Computed values

Task: estimate the r2SCAN+rVV10 shifted to the HSE06 gap result for Sb4O5F2 (space group P21/c).
Answer: refractive index at 589 nm for light polarized at 32° to a 2.03, b-axis refractive index at 589 nm 2.03 and refractive index at 37° from [001] at a wavelength of 589 nm 2.15

Task: estimate the r2SCAN+rVV10 result for C22H28CoN2O10 (space group P-1).
Answer: energy above the ground-state hull 142 meV per atom, cohesive energy per atom 4.84 eV atom⁻¹ and ρ_calc 1.56 g/cc

Q: What does r2SCAN meta-GGA give for NaCuCdSe2 (space group P2/c)?
A: The Cu–Se nearest-neighbor distance is 2.24 Å, the Cd–Se nearest-neighbor distance is 2.73 Å and the Na–Se nearest-neighbor distance is 3.02 Å.

Q: What does r2SCAN shifted to the HSE06 gap give for Tl2(IO3)3 (space group P-1)?
A: The principal refractive index at 589 nm (51° from b) is 2.08, the refractive index at 589 nm for light polarized at 33° to a is 2.21 and the refractive index at 589 nm nearly normal to the ab plane is 2.24.

Task: estimate the r2SCAN+rVV10 result for Cs2BiTe3 (space group Cmcm).
Answer: ΔHf -0.8 eV atom⁻¹

Task: estimate the r2SCAN meta-GGA result for Rb3YSb2O6 (space group P-3m1).
Answer: average electron effective mass 0.96 m_0

Q: What does r2SCAN+rVV10 give for Ba8IrZn2 (space group C2/m)?
A: The second-order elastic constant C11 is 20.6 GPa, the second-order elastic constant C12 is 7.4 GPa, the second-order elastic constant C13 is 7.3 GPa, the second-order elastic constant C22 is 18.0 GPa, the second-order elastic constant C23 is 5.1 GPa and the second-order elastic constant C33 is 22.4 GPa.

Q: What does r2SCAN meta-GGA give for SrCu2Ag (space group R3m)?
A: The absorptive part of the interband relative permittivity at 0.5 eV is 92, the absorptive part of the interband relative permittivity at 0.75 eV is 68, the absorptive part of the interband relative permittivity at 1 eV is 28, the absorptive part of the interband relative permittivity at 1.25 eV is 13, the absorptive part of the interband relative permittivity at 1.5 eV is 7.7 and the absorptive part of the interband relative permittivity at 2 eV is 5.3.

Task: estimate the r2SCAN+U result for BiCu3Ni4O12 (space group Im-3).
Answer: magnetic moment 0.2 μB/atom

Q: What does r2SCAN meta-GGA give for Sr2GaSn (space group P21/m)?
A: The electric field gradient Vzz at Ga is 1.92 ×10²¹ V/m², the Ga-site field-gradient asymmetry parameter is 0.51, the Ga NQCC (absolute value) is 7.95 MHz, the maximum gallium nuclear quadrupole resonance (NQR) frequency is 4.14 MHz, the electric field gradient Vzz at Sn is 5.75 ×10²¹ V/m² and the Sn-site field-gradient asymmetry parameter is 0.35.

Q: What does HSE06 hybrid DFT give for Li3BaP2 (space group C2/m)?
A: The computed band gap is 1.0 eV.

Task: estimate the r2SCAN shifted to the HSE06 gap result for La9AlGe3S21 (space group R3).
Answer: photon energy hν at the 1 per micron onset of direct absorption 3.22 eV, computed absorption onset relative to the band gap 0.35 eV, photon energy hν at the 10 per micron onset of direct absorption 3.69 eV, direct-transition absorption coefficient α(589 nm) 0.00 per μm and ideal solar conversion efficiency of a 0.5 micron thick PV cell without phonon-assisted absorption 2.6 %